AuIn2Ni (P2/m), biaxially strained by +1.5% in the (100) plane by PBEsol => longest In–neighbour distance in the first coordination sphere 2.952 Å, (100) out-of-plane strain -1.503 %
AlSi2O6 (C222), -2% biaxial strain in the (001) plane by PBE => density of states within about 0.2 eV of the Fermi energy 0.676 states/eV per atom